{"compound": "amorphous HfO2 surface with an OH density of 6.7 nm⁻²", "system": "etch step *Hf + *OH + HCl(g) → *Hf-Cl + H2O(g) (HCl turning OH into H2O), cell area 1.19 nm²", "method": "HSE06-D3(BJ)//r2SCAN+rVV10", "remark": "not checked against measurements; a better way to the gas may need less; one patch of a glass that a learned potential made", "reaction energy of the product desorption step [eV]": 1.06}
{"compound": "Si vacancy near the SiO2/4H-SiC(1-100) interface", "system": "2.1 Å into the 4H-SiC from interface 2, at a site bonded to 4 C, Fermi level at the VBM of 4H-SiC, against Si", "method": "HISS", "remark": "one site in one model; the defect moves or rebonds away from this site; includes a wider rearrangement of the stack; not checked against measurements", "E^f (q = +2) [eV]": 2.36, "E^f (q = +1) [eV]": 3.71, "E^f (q = 0) [eV]": 6.66}
{"compound": "gallium nitride", "system": "pair made of a P substitutional on N and a Fe substitutional on Ga, charge +1, spin 2, about C3v symmetry, nucleus: Ga with 4 N at 1.94 to 1.99 Å, 4.76 Å from the atom with the most spin", "method": "HSE06", "remark": "may be spin-contaminated; the isotropic part lacks core polarization", "gallium-69 hyperfine parameter along the principal axis of weakest coupling [MHz]": 0.36, "⁶⁹Ga A-tensor eigenvalue of intermediate magnitude [MHz]": 0.36, "⁶⁹Ga principal hyperfine coupling constant (largest in magnitude) [MHz]": 1.80}
{"compound": "amorphous In-Zn mixed oxide with a molar In-to-Zn ratio of 1:2", "system": "O atom (of a hydroxyl; neighbours Zn at 2.04 Å (which has 4 O), In at 2.16 Å (6 O), Zn at 2.20 Å (5 O); H at 0.974 Å; 0.97 Å from the defect) at interstitial H (charge +1; as a hydroxyl; nearest metals Zn at 2.4 Å, Zn at 2.5 Å, Zn at 2.5 Å, In at 2.6 Å and Zn at 2.6 Å)", "method": "HSE06 ΔSCF on r2SCAN geometries", "remark": "a learned potential made the glass; without the cell's charged background, about 0.2 eV higher per unit of positive charge", "oxygen 1s core-level binding energy minus its mean value in the film without defects [eV]": 2.09}
{"compound": "bare Al(111) substrate", "system": "ordered monolayer of the phosphonic acid C6H6F9O3P (R-PO(OH)2 → RPO3H* + ½ H2, R = 1H,1H,2H,2H-perfluorohexyl), coverage 3.63 molecules nm⁻², 1 per surface cell", "method": "rev-vdW-DF2", "remark": "this kind of calculation missed its lab check; such tilts were far too large", "cant angle of the chains from the surface normal [degrees]": 35}
{"compound": "the gas-phase ion-pair formation e⁻ + LaCp2(SH) → LaCp(SH)⁺ + Cp⁻ + e⁻", "method": "PBE0-D3(BJ)//ωB97X-D3(BJ)", "remark": "not checked against measurements", "thermodynamic threshold (T = 0 K) [eV]": 7.59}
{"compound": "rearranged fluorinated wurtzite-type ZnO(10-10) with surface F, after 2-for-1 replacement of oxygen by fluorine (2.2 O replaced per nm²)", "system": "cell area 1.34 nm²", "method": "rev-vdW-DF2//r2SCAN+rVV10", "remark": "a rebuilt layer, which a real surface needn't reach", "change in the vacuum level from the unmodified surface, with potentials aligned deep in the slab [eV]": 0.07}
{"compound": "β-gallium oxide", "system": "pair made of an O monovacancy and a Ti substitutional on Ga, Ga site: 6-fold O coordination, mean distance 2.00 Å, O site: 3-fold Ga coordination, mean distance 1.87 Å, net moment 0 μB (q = +1) and 1 μB (q = 0)", "method": "DD-r2SCAN", "remark": "the pair isn't bound at some charges; such values missed their lab check", "vertical photoluminescence energy for electron capture at charge +1 [eV]": 0.51, "vertical absorption energy for exciting an electron from the defect at charge 0 to the conduction band [eV]": 2.88}
{"compound": "hexagonal vanadium nitride", "space_group": "P-6m2, #187", "system": "vacancy-assisted Y migration, replacing vanadium, with a vanadium-site vacancy as its partner", "method": "r²SCAN", "remark": "this method missed its lab check; a structure wasn't relaxed in its final electronic state", "extrinsic diffusion activation energy (fixed vacancy concentration) [eV]": 1.49}
{"compound": "the gas-phase dissociative electron attachment e⁻ + HfH(NMe2)2 → Hf(NMe2)2⁻ + H", "method": "r2SCAN-D4//ωB97X-D3(BJ)", "remark": "not checked against measurements", "thermodynamic threshold (T = 0 K) [eV]": 3.08}
{"compound": "ordered Hf0.5Zr0.5O2", "space_group": "Pc, #7", "system": "La substitutional on Zr, N↑ − N↓ equivalent to 2 μB at q = +1 and 1 μB at q = 0", "method": "DD-r2SCAN", "remark": "the same atoms are lower as another defect; from an extrapolated curve; such values missed their lab check", "E_rel (q = +1, from the q = 0 geometry) [eV]": 1.14, "Huang–Rhys factor S for relaxation in charge state +1 from the geometry of charge state 0": 32}
{"compound": "amorphous In-Ga mixed oxide with a molar In-to-Ga ratio of 2:1", "system": "Ga atom (bonded to 4 O; 2.93 Å from the defect) at an O vacancy holding two H (charge 0; as two H on metals; the missing O was bonded to 4 In; nearest metals In at 2.2 Å, In at 2.2 Å, In at 2.3 Å, In at 2.4 Å and Ga at 3.7 Å)", "method": "r²SCAN", "remark": "such values missed their lab check; a learned potential made the glass", "⁷¹Ga QCC (C_Q) [MHz]": 21.2, "electric-field-gradient (EFG) asymmetry η": 0.19}
{"compound": "Mo/o-HfO2/Mo stack in short circuit ((001)-oriented Pca2_1 film, (110)-oriented metal)", "system": "8 cation planes thick, bcc Mo strained to fit the film, abrupt single-domain model, polarization counted from cubic fluorite, with 1/2 O removed for each outermost cation at its top interface, polarized toward the top interface, planes counted from the interface that the polarization points away from", "method": "r2SCAN+rVV10", "remark": "not checked against measurements", "average cation Bader charge in cation layer 1 [e]": 2.43, "average cation Bader charge in cation layer 2 [e]": 2.66, "average cation Bader charge in cation layer 3 [e]": 2.66, "average cation Bader charge in cation layer 4 [e]": 2.66, "average cation Bader charge in cation layer 5 [e]": 2.66, "average cation Bader charge in cation layer 6 [e]": 2.65}
{"compound": "aluminum nitride", "system": "pair made of a S substitutional on N and a Ga substitutional on Al, charge -1, atom: Al with 3 N at 1.85 to 1.86 Å and 1 S at 2.21 Å, 2.2 Å from the defect", "method": "r2SCAN ΔSCF", "remark": "such values missed their lab check, which had only other elements", "binding-energy shift of the Al 2p photoemission peak from its position in the defect-free material [eV]": -0.18, "initial-state contribution to the Al 2p core-level shift relative to the perfect crystal [eV]": -0.05, "final-state term of the Al 2p CLS (referenced to the defect-free bulk) [eV]": -0.13}
{"compound": "amorphous SiO2 surface with 4.1 fluorine atoms per square nanometer", "system": "etch step (*O)SiF3 + COF2(g) → *OCOF + SiF4(g) (COF2 breaking the last Si-O back bond; once the site has reacted with 2 HF), at the Si atom initially coordinated to three F at 1.56, 1.57 and 1.57 Å and one O at 1.60 Å, breaking the 1.60 Å bond, 1.45 nm² supercell", "method": "HSE06-D3(BJ)//r2SCAN+rVV10 with a CCSD(T) cluster correction", "remark": "not checked against measurements; one patch of a glass that a learned potential made; one site of one small amorphous model; the surface is metastable, as it has a lower form", "reactant adsorption energy (negative if bound) [eV]": -0.32, "net energy change from isolated reactants to isolated products [eV]": 0.19, "ΔE_rxn from isolated reactants to adsorbed products (before desorption) [eV]": -0.20}
{"compound": "a shorted capacitor of polar (Pca21) Hf0.5Zr0.5O2 (001) between Ti-ended TiN(111) electrodes", "system": "8 cation planes thick, ordered alloy, rock-salt TiN strained to fit the film, abrupt single-domain model, polarization counted from cubic fluorite, with 1/2 O removed and 1/2 F added for each outermost cation at its top interface", "method": "PBEsol on r2SCAN+rVV10 geometries", "remark": "not checked against measurements", "interface-averaged electron Schottky barrier in the up-polarized state minus that in the down-polarized state [eV]": 0.15, "[E(P↑) − E(P↓)]/A [J m-2]": -0.10}